First-principles data

compound & symmetry & functional & average volume per atom [Å3/atom] \\
\hline
Cu12Sb3AsS16 & Amm2, no. 38 & HSE & 19.4 \\